SevenNet-0 (machine-learned potential) gives tetragonal Pb₄C₃Ge (space group P4̄m2) ((001) in-plane biaxial strain of +1%) (remark: doubtful: it relaxed to a cell whose proportions differ from the given one's by over 8%) an energy relative to the unstrained cell of 0.765 meV/atom and a mean in-plane stress, positive in tension of 0.530 GPa.
PBE+D3(BJ) predicts that In4Se3S (space group P3m1) (+2% biaxial strain in the (0001) plane) has an energy relative to the unstrained cell of 5.196 meV/atom and a mean in-plane stress, positive in tension of 1.405 GPa.
GGA-PBE gives monoclinic SiGe (space group Pm) (uniaxial strain ε = +1.6% along [010]) an energy relative to the unstrained cell of 2.342 meV/atom and a uniaxial stress, positive in tension of 2.180 GPa.
GGA-PBE gives orthorhombic Hf₃ZrO₈ (space group Pmm2) ((001) in-plane biaxial strain of -1.6%) an energy relative to the unstrained cell of 10.81 meV/atom and a mean in-plane stress, positive in tension of -9.405 GPa.